Simulation summary

rev-vdW-DF2 on r2SCAN+rVV10 geometries run on amorphous As2Se3 network, one He atom, at one cell's lowest site, centred 3.2 Å from the nearest atom of the undisturbed glass, closest contact He to As 3.24 Å (remark: not checked against measurements; a learned potential made the glass) finished: solution energy (relative to the free gas, negative if bound) = -0.02 eV
RPBE on r2SCAN geometries run on IrSi (iridium monosilicide) (space group Pnma), nickel-on-silicon substitution (remark: not checked against measurements) finished: heat of solution of nickel (references: bulk Ni and bulk Si) = 2.60 eV
optB86b-vdW on r2SCAN geometries run on V2N (space group P-31m), Fe on N's site, the lowest of the inequivalent sites, rich limits set by the pure elements or spontaneous vacancies, ignoring other compounds (remark: not checked against measurements) finished: heat of solution of bulk iron at the V-rich limit = 2.19 eV, heat of solution of bulk iron at the N-rich limit = 5.47 eV
DFT (r2SCAN) run on RhAl (rhodium aluminide) (space group Pm-3m), tungsten-on-aluminum substitution (remark: not checked against measurements) finished: heat of solution of tungsten (references: bulk W and bulk Al) = 3.97 eV
PBEsol on r2SCAN geometries run on an extra Zr atom in amorphous Ni60Nb40, relaxed from the largest voids, mean over sites (remark: not checked against measurements; a learned potential made the glass) finished: solution energy relative to bulk Zr = 0.84 eV
PBEsol on r2SCAN geometries run on TiSi2 (titanium disilicide) (space group Cmcm), lithium-on-silicon substitution, the lowest of the inequivalent sites, rich limits set by the pure elements or spontaneous vacancies, ignoring other compounds (remark: not checked against measurements) finished: heat of solution of bulk lithium at the Ti-rich limit = -0.64 eV, heat of solution of bulk lithium at the Si-rich limit = 0.37 eV
RPBE on r2SCAN geometries run on WN (tungsten mononitride) (space group Pm-3m), interstitial zirconium (remark: not checked against measurements) finished: solution energy of Zr relative to bulk Zr = -0.98 eV
RPBE on r2SCAN geometries run on Mo3Si (trimolybdenum silicide) (space group Pm-3n), copper-on-molybdenum substitution (remark: not checked against measurements) finished: heat of solution of copper (references: bulk Cu and bulk Mo) = 1.83 eV
RPBE on r2SCAN geometries run on Ni2Al3 (space group P-3m1), Sb on Ni's site (remark: not checked against measurements; may not be converged with the cell's size) finished: heat of solution of antimony (references: bulk Sb and bulk Ni) = 3.37 eV
DFT (r2SCAN) run on ZrC (zirconium(IV) carbide) (space group Fm-3m), interstitial boron, most stable site, B next to 3 C and 1 Zr, B taken from α-rhombohedral B (remark: not checked against measurements) finished: energy of solution ΔE_sol (ZPE not included) = 2.55 eV
DFT (r2SCAN) run on TaB2 (tantalum diboride) (space group P6/mmm), interstitial indium (remark: not checked against measurements; the ideal crystal is unstable in this method; it pushes an atom of B off its site) finished: solution energy of In relative to bulk In = 12.61 eV
rev-vdW-DF2 on r2SCAN+rVV10 geometries run on silicon-rich amorphous SiN:H network in which H makes up 13% of the atoms (Si52N56H16 cell), one triplet O2 molecule, at one cell's lowest site, centred 2.46 Å from the nearest atom of the undisturbed glass, closest contact O to H 2.47 Å (remark: not checked against measurements; the glass is a bond-switching model; the search can miss sites where the gas takes an electron or reacts) finished: solution energy (relative to the free gas, negative if bound) = -0.12 eV
optB86b-vdW on r2SCAN geometries run on RuSi (ruthenium monosilicide) (space group Pm-3m), gold-on-silicon substitution (remark: not checked against measurements; may not be converged with the cell's size) finished: heat of solution of gold (references: bulk Au and bulk Si) = 2.57 eV
optB86b-vdW on r2SCAN geometries run on Ti2AlN (space group P63/mmc), antimony-on-titanium substitution (remark: not checked against measurements) finished: heat of solution of antimony (references: bulk Sb and bulk Ti) = 4.07 eV
DFT (r2SCAN) run on PtAl2 (platinum dialuminide) (space group Fm-3m), one I atom captured by the Al monovacancy, I next to 4 Pt and 6 Al, including the vacancy's formation, I taken from I2 gas, removed Al referred to the pure element (remark: not checked against measurements) finished: energy of solution ΔE_sol (ZPE not included) = 3.11 eV, solution energy E_sol including zero-point energy = 3.13 eV
optB86b-vdW on r2SCAN geometries run on TiB2 (titanium diboride) (space group P6/mmm), vanadium-on-titanium substitution (remark: not checked against measurements; may not be converged with the cell's size) finished: heat of solution of vanadium (references: bulk V and bulk Ti) = 1.05 eV